crystal, space group, case, theory, remark, result
BaAlSnH, P3m1, "(11-20) surface, 6.9 Å film", DFT-LDA, doubtful: it includes the strain energy of another functional's geometry, surface formation energy 0.90 J/m2
Al2GeO5, Cmcm, "(001) surface, 9.4 Å film", PBEsol+D3, -, electron affinity χ 4.01 eV